We ran r²SCAN+rVV10 on the reaction SiCl4(g) → SiCl3* + Cl* (dissociative adsorption; SiCl3 goes to the Si rest atom and Cl to the Si adatom) at an adatom and the nearest rest atom (bare Si and bare Si) on clean Si(111)-2×2, adatom reconstruction (1.54 nm² cell) (remark: not checked against measurements) and found that its initial-state adsorption energy ΔE$_{ads}$ (negative if energetically favourable) is -0.51 eV and its ΔE from reactants at infinite separation to product is -2.37 eV.

We ran rev-vdW-DF2//r²SCAN+rVV10 on the reaction O-H* + SnMe4 → O-SnMe3* + CH4 (first ligand exchange) on α-cristobalite SiO2(101) with 4.9 single silanols per nm² (1.63 nm² cell) (remark: not checked against measurements) and found that its initial-state adsorption energy ΔE$_{ads}$ (negative if energetically favourable) is -0.43 eV, its reaction energy with reactants and products at infinite separation is -1.23 eV, its reaction energy from isolated reactants to adsorbed products (before desorption) is -1.36 eV and its desorption energy of the gas-phase product is 0.13 eV.

When the reaction N-H* + Mn(EtCp)2 → N-Mn(EtCp)* + EtCpH (first ligand exchange) on beta-Si$_{3}$N$_{4}$ (0001) surface, 6.0 NH$_{2}$/nm² + 6.0 NH/nm² (1.50 nm² cell) is calculated with rev-vdW-DF2//r²SCAN+rVV10 (remark: not checked against measurements; the gas's spin state is unsure), the binding energy before reaction (negative if bound) is -1.87 eV, the energy of the separated products relative to the separated reactants is 0.23 eV, the E$_{rxn}$ at the most stable site found (separated products vs. separated reactants) is -0.24 eV and the reaction energy from separated reactants to adsorbed products, before desorption is 0.03 eV.

When the etch step (*GeH)(*Si)2Si(OH) + HCl(g) → (*GeH)(*Si)2SiCl + H2O(g) (HCl replacing OH) on (OH + H)/Si$_{0.5}$Ge$_{0.5}$(100) (one Si–OH and one Ge–H per dimer, alternate sides of the row) (at the Si that starts bonded to O at 1.66, Si at 2.35, Si at 2.36 and Ge at 2.47 Å, whose 1.66 Å bond breaks, 1.22 nm² cell) is calculated with HSE06-D3(BJ)//r²SCAN+rVV10 with a ωB97M-V cluster correction (remark: not checked against measurements; one random arrangement of the alloy), the binding energy of the reactant to the surface (negative if bound) is -0.41 eV, the ΔE$_{rxn}$ with reactants and products at infinite separation is -0.26 eV, the reaction energy from separated reactants to adsorbed products is -0.64 eV and the desorption energy of the gas-phase product is 0.38 eV.

We ran rev-vdW-DF2//r²SCAN+rVV10 on the ligand transfer F* + Hacac → acac* + HF, which hands acac to a top Al atom (originally bonded to 3 N and 3 F) on 3/4-ML F-covered AlN(0001) (ML = one F per top Al) (1.33 nm² cell) (remark: not checked against measurements; the polar slab has an unscreened field) and found that its initial-state adsorption energy E$_{ads}$ (negative values indicate binding) is -3.30 eV, its reaction energy from the separated reactants to the adsorbed products, before desorption is -3.18 eV and its energy change of reaction at infinite separation of reactants and products, using the lowest-energy form of the surface found is -1.87 eV.

We ran RPBE//r²SCAN+rVV10 on the reaction W(CO)6 → W(CO)5* + CO (neutral ligand's displacement) on hydroxylated α-Al2O3(0001), with 15.3 bridging OH per nm² (1.37 nm² cell) (remark: not checked against measurements) and found that its binding energy before reaction (negative if bound) is 0.17 eV, its energy of the separated products relative to the separated reactants is 1.73 eV, its E$_{rxn}$ at the most stable site found (separated products vs. separated reactants) is 1.56 eV, its reaction energy from separated reactants to adsorbed products, before desorption is 1.79 eV and its desorption energy of the gaseous product is -0.05 eV.

We ran r²SCAN+rVV10 on the etch step (*Ge)GeH(OH)2 + HCl(g) → *GeH + GeHCl(OH)2(g) (HCl breaking the last Ge-Ge back bond) on Ge(111) with a monolayer of H (one on each outermost Ge atom) (1.25 nm² cell) (remark: not checked against measurements) and found that its binding energy of the reactant to the surface (negative if bound) is -0.40 eV, its ΔE$_{rxn}$ with reactants and products at infinite separation is -0.16 eV, its reaction energy from separated reactants to adsorbed products is -0.39 eV and its desorption energy of the gas-phase product is 0.23 eV.

We ran ωB97M-V//r²SCAN+rVV10 on the reaction O-H* + AlMe3 → O-AlMe2* + CH4 (first ligand exchange) on GaN(0001), with OH on three in four of the top Ga atoms and H2O on the rest (1.05 nm² cell) (remark: not checked against measurements; other bonds change too; the polar slab has an unscreened field) and found that its binding energy before reaction (negative if bound) is -1.29 eV.

When the reaction Ga(CH3)3(g) → Ga(CH3)2* + CH3* (dissociative adsorption; Ga(CH3)2 goes to the As atom and CH3 to the Ga atom) at two bonded surface atoms (bare Ga and bare As) on GaAs (111)A (clean, 2x2 reconstruction) (1.66 nm² cell) is calculated with RPBE//r²SCAN+rVV10 (remark: not checked against measurements), the binding energy before reaction (negative if bound) is 0.28 eV and the overall reaction energy, from the separated reactants to the product is 0.02 eV.